First-principles data

crystal & space group & system & method & mean atomic volume [Å3/atom] \\
\hline
Be2Se2Te3Zn3 & R3m, #160 & - & r2SCAN meta-GGA & 24 \\
FNaNb4O5 & P4/mmm, #123 & biaxially strained by -2% in the (001) plane & PET-OMAD-S (machine-learned potential) & 12 \\